Relaxed structures from a DFT study of N on O's site next to Y on Ge's site in GeO2 (P3121)

They can include metastable forms, forms that only their symmetry keeps from distorting, and reference structures, such as a clean host or a free molecule. Many lattices were held, and may come from another functional. Learned potentials proposed many of the starting structures, and made any amorphous part.

A supercell with the defect (41 Ge, 1 N, 83 O and 1 Y atoms, charge +1, net moment 1 μB), relaxed in HSE06:
126
Lattice="-2.4936 4.3191 -11.3491 12.4682 -4.3191 0 -9.9746 -8.6383 0" pbc="T T T"
Ge 1.297 -6.357 -11.344
Ge -3.754 -6.164 -11.318
Ge 1.337 2.413 -11.22
O -4.433 -4.618 -10.893
O -6.77 -0.427 -10.902
O 3.436 -0.411 -10.851
O 0.763 -4.83 -10.764
O -1.739 -0.431 -10.849
O 7.835 -0.043 -10.848
O -8.996 -4.672 -10.557
Y -2.863 3.279 -10.533
O 1.137 -7.63 -10.09
O -1.278 -3.054 -10.044
O 3.792 -2.992 -10.028
O 1.26 1.17 -10.034
O -6.278 -2.907 -9.879
O -3.51 1.458 -9.855
O -4.005 -7.021 -9.805
Ge 4.786 -4.303 -9.489
Ge 2.379 -0.069 -9.503
Ge -2.7 0.016 -9.454
Ge -5.299 -4.265 -9.419
Ge -0.271 -4.328 -9.45
Ge 6.934 0.218 -9.415
Ge -10.079 -4.256 -9.277
O 1.345 -1.366 -9
O -3.741 -1.288 -8.953
O -1.276 -5.639 -8.919
O 3.788 -5.615 -8.91
O -6.356 -5.542 -8.882
O -1.178 3.027 -8.889
O 5.969 -1.113 -8.845
O -1.773 -8.228 -8.173
O -4.248 -3.902 -8.079
O 0.745 -3.918 -8.103
O 5.758 -3.838 -8.122
O -1.599 0.325 -8.096
O 3.261 0.438 -8.09
O -9.247 -3.779 -7.871
Ge -6.116 -6.658 -7.559
Ge -1.135 -6.723 -7.561
Ge -3.608 -2.361 -7.594
Ge 1.388 -2.389 -7.594
Ge 6.244 -2.265 -7.561
Ge 3.961 -6.564 -7.462
Ge -1.093 1.865 -7.515
O 0.528 -7.021 -7.108
O -1.963 -2.625 -7.097
O 7.914 -2.463 -7.12
O -4.471 -6.897 -7.044
O 3.003 -2.65 -7.016
O 0.565 1.813 -7.037
O -6.911 -2.613 -6.92
O 0.508 -1.706 -6.252
O -1.967 -6.096 -6.17
O 3.009 -5.898 -6.171
O -4.394 -1.691 -6.186
O 10.456 -1.743 -6.228
O -6.921 -6.051 -6.135
O 5.423 -1.714 -6.121
Ge 1.378 -6.315 -5.749
Ge -1.131 -1.933 -5.737
Ge 8.793 -1.912 -5.734
Ge -3.619 -6.297 -5.646
Ge 6.473 -6.279 -5.577
Ge -8.574 -6.191 -5.638
Ge 3.785 -1.988 -5.605
O 0.603 -4.812 -5.345
O -1.726 -9.006 -5.163
O -1.718 -0.384 -5.208
O 3.285 -8.967 -5.127
O -4.147 -4.742 -5.098
O 5.774 -4.749 -5.132
O 3.047 -0.508 -5.07
O -1.289 -3.023 -4.356
O 8.634 -3.023 -4.4
O -3.807 -7.389 -4.299
O 1.272 -7.285 -4.309
O -8.782 -7.216 -4.251
O 3.68 -3.077 -4.249
O -6.044 -2.982 -4.172
Ge -0.402 -4.499 -3.983
Ge 9.724 -4.257 -3.869
Ge -2.747 -8.668 -3.789
Ge 4.729 -4.382 -3.792
Ge 2.294 -8.576 -3.746
Ge 2.031 -0.012 -3.748
Ge -4.999 -4.277 -3.647
O -1.383 -5.782 -3.369
O 0.734 -1.13 -3.378
O 3.761 -5.724 -3.276
O 8.814 -5.61 -3.276
O 6.23 -1.375 -3.329
O 1.227 -9.849 -3.245
O -6.091 -5.528 -3.11
O 0.545 -3.924 -2.624
O 10.632 -3.779 -2.47
O -1.771 -8.297 -2.391
O -6.905 -8.237 -2.397
O 5.666 -3.954 -2.382
O -3.822 -3.866 -2.406
O 3.286 -8.255 -2.347
Ge 0.146 -2.289 -2.212
Ge 1.225 -10.904 -1.866
Ge -6.14 -6.752 -1.876
Ge -1.159 -6.742 -1.911
Ge 3.946 -6.718 -1.854
Ge 6.302 -2.409 -1.936
Ge -3.255 -2.28 -1.895
O -1.494 -2.153 -1.503
O 0.505 -6.883 -1.432
O 5.609 -6.906 -1.384
O -4.533 -7.072 -1.298
O 7.894 -2.628 -1.295
O 2.794 -11.374 -1.237
O 2.458 -2.259 -1.047
N 1.23 -1.88 -0.718
O 5.301 -1.691 -0.703
O -2.026 -6.04 -0.576
O 0.359 -10.188 -0.536
O -7.043 -6.153 -0.499
O 3.036 -6.052 -0.524
O 8.228 -6.124 -0.529
Ge 6.551 -6.273 -0.058
Ge -3.646 -6.301 -0.003
Ge 1.374 -6.271 -0.042
